Nb4B2SnSe (P-6m2)
functional: DFT (PBEsol)
bulk elastic modulus: 172 GPa

CoRu<sub>2</sub>W (P4/mmm, no. 123)
functional: PET-OMat-S (machine-learned potential)
bulk elastic modulus: 277 GPa

TiRhCu2 (P4/nmm)
functional: MACE-MPA-0 (machine-learned potential)
bulk elastic modulus: 152 GPa

SnPbSc<sub>2</sub>O<sub>6</sub> (R3, no. 146)
functional: SG4
bulk elastic modulus: 146 GPa

Zn<sub>3</sub>BeTe<sub>3</sub>S (Cm, no. 8)
functional: DFT (PBEsol)
bulk elastic modulus: 58 GPa

Cu<sub>2</sub>YLaO<sub>4</sub> (P-3m1, no. 164), 1 + 1 superlattice
functional: DFT (PBEsol)
bulk elastic modulus: 118 GPa

Y<sub>4</sub>CSeS<sub>2</sub> (P2/m, no. 10)
functional: DFT (PBEsol)
bulk elastic modulus: 100 GPa

Sr<sub>4</sub>As<sub>2</sub>N (I4/mmm, no. 139)
functional: DFT (PBEsol)
bulk elastic modulus: 46 GPa

TiSiTa<sub>2</sub>C<sub>4</sub> (P2/m, no. 10)
functional: PET-MAD-S 1.6 (machine-learned potential)
bulk elastic modulus: 260 GPa

InGa4AlN6 (P3m1)
functional: PET-MAD-S 1.6 (machine-learned potential)
bulk elastic modulus: 183 GPa

Ti2TaN3 (Immm)
functional: PET-OMat-S (machine-learned potential)
bulk elastic modulus: 277 GPa

rock-salt LiCl
functional: DFT-LDA
bulk elastic modulus: 41 GPa
experimental value: bulk modulus 29.9 GPa (ultrasonic)

Pb<sub>2</sub>Be<sub>2</sub>PAs<sub>3</sub> (C2, no. 5)
functional: MACE-MPA-0 (machine-learned potential)
bulk elastic modulus: 68 GPa

Zr<sub>3</sub>SiO (Cmcm, no. 63)
functional: MACE-MPA-0 (machine-learned potential)
bulk elastic modulus: 153 GPa

half-Heusler IrTaGe
functional: DFT (PBEsol)
bulk elastic modulus: 217 GPa

Ni<sub>2</sub>La<sub>2</sub>O<sub>3</sub>N (Fmmm, no. 69)
functional: DFT (PBEsol)
bulk elastic modulus: 170 GPa

La2AuSi (Pmmm)
functional: DFT (PBEsol)
bulk elastic modulus: 70 GPa

GaCuSiSe<sub>4</sub> (I-4, no. 82)
functional: PET-OMAD-S (machine-learned potential)
bulk elastic modulus: 44 GPa

Ta2Mo3Ni (R-3m)
functional: MACE-MPA-0 (machine-learned potential)
bulk elastic modulus: 244 GPa

Mo6RuAl (Pm-3)
functional: PET-MAD-S 1.6 (machine-learned potential)
bulk elastic modulus: 213 GPa

Ni<sub>5</sub>Sc (F-43m, no. 216)
functional: PET-OMat-S (machine-learned potential)
bulk elastic modulus: 161 GPa

LaLuIr4B4N2 (Cmmm)
functional: PET-MAD-S 1.6 (machine-learned potential)
bulk elastic modulus: 217 GPa

CoIrNb (P6<sub>3</sub>/mmc, no. 194)
functional: DFT (PBEsol)
bulk elastic modulus: 289 GPa

La<sub>4</sub>GeP (P4/mmm, no. 123)
functional: PET-MAD-S 1.6 (machine-learned potential)
bulk elastic modulus: 55 GPa